Computed values

DFT (PBEsol) gives orthorhombic Ni2Rh3Ca2B4 (Fmmm) a volume per atom of 12.6 Å^3/atom. r²SCAN+D3(BJ)-ATM predicts that orthorhombic GaAuSTe (I2_12_12_1) has a volume per atom of 25.1 Å^3/atom.